| compound | symmetry | system | theory | remark | result |
|---|---|---|---|---|---|
| orthorhombic Zr₃AuS | #63 | - | HSE06 | - | theoretical band gap 0.0 eV |
| tetragonal La₂HgC₂ | #139 | - | PBEsol | - | density 8.27 g/cm³; energy above competing phases 376 meV/atom; states at Fermi level 0.41 per eV per atom |
| cubic Cu₂HfIn | #225 | - | r2SCAN | - | bulk modulus 137 GPa |
| monoclinic ZrTa₅C₆ | #12 | - | anisotropic Eliashberg theory in r2SCAN | - | superconducting temperature by anisotropic Eliashberg theory in r2SCAN 8.6 K |
| tetragonal HfSiS | #129 | - | r2SCAN | - | ratio of the second-greatest to the greatest of the three principal plasma energies 1; share of sunlight that a flat surface absorbs 54 %; transmittance of daylight through a film 200 nm thick 0.00 %; plasmonic quality −ε1/ε2 at 555 nm 0.00; reflectance at 555 nm 43 %; contrast of the reflectance between polarisations at 555 nm 2 points |
| tetragonal ordered Mg₀.₈Cd₀.₂Te | #82 | - | r2SCAN+rVV10 | - | shear modulus 13 GPa; Young's modulus 36 GPa |
| monoclinic Cu₂ZnSnTe₃Se | #8 | - | r2SCAN+rVV10 | without scattering by electrons | lattice thermal conductivity along a at 300 K by the Boltzmann equation in r2SCAN 8.35 W/(m K); lattice thermal conductivity along b at 300 K by the Boltzmann equation in r2SCAN 8.12 W/(m K); lattice thermal conductivity along c at 300 K by the Boltzmann equation in r2SCAN 7.74 W/(m K); mean lattice thermal conductivity with one isotope of each element at 300 K by the Boltzmann equation in r2SCAN 8.06 W/(m K); lattice thermal conductivity in its best direction at 300 K by the Boltzmann equation in r2SCAN 8.37 W/(m K) |
| monoclinic Cs₂Sb₄O₁₁ | #12 | (110) slab | r2SCAN | - | surface energy 0.8 J/m² |
| orthorhombic YBO₃ | #63 | - | r2SCAN | - | density 4.50 g/cm³; energy above competing phases -82 meV/atom; cohesive energy 7.14 eV/atom |
| monoclinic AgMgGaTe₃ | #9 | - | r2SCAN+rVV10 | - | change of the mean refractive index with pressure -2.35 10⁻³ per GPa; largest stress-optic coefficient 52.8 per TPa; largest acousto-optic figure of merit for longitudinal sound 13.89 10⁻¹⁵ s³/kg; largest Brillouin figure n⁷p²/ρv 163 10⁻⁹ m² s/kg |
| monoclinic Cu₂SiSe₃ | #9 | - | ensemble Monte Carlo (on r2SCAN's valleys corrected by HSE06) | - | fall of the electrons' velocity between the field of its maximum and twice that field 28 %; maximum drift velocity of electrons 1.52 10⁷ cm/s; field at which electrons reach 90% of their maximum velocity 9.9 kV/cm; electron mobility along the field by Monte Carlo 1900 cm²/(V s); field at the electrons' peak velocity 14 kV/cm; mean energy of electrons at 100 kV/cm 0.421 eV |
| Hf7N8 | P-1 | (11-2) surface | r2SCAN | - | surface energy 1.6 J/m² |
| tetragonal AgZn₂BO₄ | #121 | - | perturbation theory (r2SCAN) | - | electronic permittivity, as AMSET was given it 4.3 |
| tetragonal ordered Mg₀.₅Cd₀.₅Te | #115 | - | derived from AMSET without the carriers' screening of phonons (r2SCAN's bands fitted to HSE06's, with spin-orbit coupling), and from the phonons' Boltzmann equation (r2SCAN+rVV10) | - | peak figure of merit with electrons at 600 K for the lattice scaled from 300 K 0.099 |
| cubic Sc₄Ir₇Si₆ | #229 | - | r2SCAN | - | volume 15 Å³ per atom |
| TaV2C | P4/nmm | - | PBEsol | - | bulk modulus 245 GPa |
| cubic ordered In₀.₇₅Ga₀.₂₅P | #215 | - | HSE06 | - | lattice thermal conductivity along a at 300 K by the Boltzmann equation in HSE06 54.57 W/(m K); lattice thermal conductivity along b at 300 K by the Boltzmann equation in HSE06 54.57 W/(m K); lattice thermal conductivity along c at 300 K by the Boltzmann equation in HSE06 54.57 W/(m K); free path beyond which half of the heat is carried at 300 K by the Boltzmann equation in HSE06 618.8 nm; mean lattice thermal conductivity with one isotope of each element at 300 K by the Boltzmann equation in HSE06 55.47 W/(m K); share of the heat-carrying phonons' scattering that is by four-phonon collisions at 300 K by the Boltzmann equation in HSE06 25.2 % |
| TbTaO4 | C2/c | - | r2SCAN | 4f moments left out | net moment 0.0 μB per atom |
| tetragonal Zn₂PbSiAs₄ | #82 | - | strained cells' stresses (r2SCAN) | - | longitudinal modulus, as AMSET was given it 113 GPa |
| orthorhombic MgC₄N₂H₄Cl₂ | #65 | - | r2SCAN | - | energy of formation -0.5 eV per atom |
| tetragonal SmMnSi | #129 | - | r2SCAN | - | width of the hyperbolic range of photon energy 0.00 eV; chroma C* 4; lightness L* 75; redness a* 1; yellowness b* 4; share of sunlight that a flat surface absorbs 50 % |
| La3BiS6 | P21/m | temperature: 300 | Boltzmann equation in r2SCAN | - | mean lattice thermal conductivity at 300 K by the Boltzmann equation in r2SCAN 1.08 W/(m K); lattice thermal conductivity in its worst direction at 300 K by the Boltzmann equation in r2SCAN 0.80 W/(m K); ratio of the best direction's lattice thermal conductivity to the worst's at 300 K by the Boltzmann equation in r2SCAN 1.92; mean width of the phonons, as a share of their frequency, at 300 K by the Boltzmann equation in r2SCAN 5.00 %; share of the lattice thermal conductivity that is tunnelling between modes at 300 K by the Boltzmann equation in r2SCAN 26.62 % |
| half-Heusler VRuSb | F-43m | - | r2SCAN+rVV10 | - | highest vibration at Γ, without the longitudinal shift 243 cm⁻¹; strongest Raman line between 120 and 400 cm⁻¹ 199 cm⁻¹; scattering efficiency of the strongest Raman line between 120 and 400 cm⁻¹ 11261.7 10⁻⁹ per cm and steradian; share of the strongest Raman line between 120 and 400 cm⁻¹ in the spectrum's area 94 %; scattering efficiency of all the Raman lines between 120 and 400 cm⁻¹, longitudinal ones aside 12000.6 10⁻⁹ per cm and steradian |
| trigonal WSeS | #164 | - | r2SCAN+rVV10 | - | energy of formation -0.7 eV per atom |
| Sc2AlTi2N3 | P63/mmc | - | r2SCAN | - | density 4.29 g/cm³; energy above competing phases 45 meV/atom; cohesive energy 6.11 eV/atom; states at Fermi level 0.47 per eV per atom |
| NbIBr3 | Immm | (103) surface | r2SCAN+rVV10 | - | surface energy 0.2 J/m² |
| monoclinic Ba₂GeAs₂ | #14 | - | r2SCAN's bands fitted to HSE06's (with spin-orbit coupling) | - | band gap of the bands used, in HSE06 with spin-orbit coupling 0.91 eV |
| orthorhombic Hf₄ZnN₂ | #63 | - | r2SCAN | - | plasma energy in r2SCAN 3.61 eV; resistivity at 300 K of a square wire 8 nm wide in r2SCAN 26.5 μΩ cm; phonon-limited resistivity at 77 K by Ziman's formula in r2SCAN 3.97 μΩ cm; Drude lifetime of the electrons at 300 K in r2SCAN 13.8 fs; rise of the phonon-limited resistivity with temperature at 300 K 0.389 % per K; ratio of the highest to the lowest resistivity by direction in r2SCAN 2.15 |
| orthorhombic TiGeO₄ | #65 | - | r2SCAN+rVV10 | - | bulk modulus 247 GPa |
| orthorhombic PtGe₄ | #68 | - | derived from Eliashberg theory (on r2SCAN's linear response, with PBEsol's spin-orbit correction) | - | thermodynamic critical field at 0 K 0 mT |
| orthorhombic Gd₃AlS₆ | #36 | - | r2SCAN | - | shear modulus 31 GPa; Young's modulus 81 GPa |
| tetragonal YCuAs₂ | #129 | (102) slab | r2SCAN | - | work function 4.0 eV |